Computed values

Calculations on a neutral Se-on-S antisite (next to 3 Ta) in HfTaS2Se2 in P3m1 (24-atom cell) with r²SCAN+D3(BJ) yield a density of electronic states g(E) within roughly 0.4 eV on either side of the Fermi level of 0.330 states/eV per atom.
Calculations on Mg4Rh2AuCu in R-3m with optB88-vdW yield a density of electronic states g(E) within roughly 0.4 eV on either side of the Fermi level of 0.379 states/eV per atom.
Calculations on LaAuCuGa2 in Cmme with PBEsol yield a density of electronic states g(E) within roughly 0.4 eV on either side of the Fermi level of 0.546 states/eV per atom.
Calculations on Ag6Cu5Al in Amm2 with HISS yield a density of electronic states g(E) within roughly 0.4 eV on either side of the Fermi level of 0.243 states/eV per atom.